First-principles data

H/Si(110) surface, H-covered everywhere but the reaction site, reaction F* + H* → HF(g) (recombinative desorption) at two top atoms that face each other across a trough (Si-F and Si-H), lateral cell area of 1.25 nm² / rev-vdW-DF2//r2SCAN+rVV10 (remark: r2SCAN+rVV10 missed its lab check on barriers; a spin crossing wasn't calculated; no saddle was found) / activation barrier 3.22 eV / overall barrier (largest rise from any state to a later one, desorption included) 3.22 eV
the reaction CHCC* → CCC* + H* on Al/Cu-terminated η2-CuAl(001) (axes b < c < a) / RPBE//rev-vdW-DF2 / activation barrier from the adsorbed reactant 2.35 eV
a-InGaZnO (In:Ga:Zn = 1:3:2), O atom (bonded to 1 In, 1 Ga and 1 Zn; to 1 In, 1 Ga and 2 Zn without the defect; 2.48 Å from the defect) at an O vacancy (charge 0; the missing O was bonded to 2 In and 2 Zn; nearest metals Zn at 1.4 Å, In at 1.8 Å, Zn at 2.3 Å, In at 3.1 Å and Zn at 3.2 Å) / HSE06 on r2SCAN geometries (remark: such values missed their lab check; a learned potential made the glass; the sign means little, as η is near 1) / quadrupole coupling C_Q of ¹⁷O -3.89 MHz
zircon-type hafnium silicate, iridium-on-silicon substitution / DD-RSH-CAM (remark: spin-orbit coupling matters here, and is left out; less sure for a partly filled d or f shell; an unsure finite-size correction) / transition level above valence band (-4/-5) 7.04 eV / transition level below conduction band (-4/-5) 1.86 eV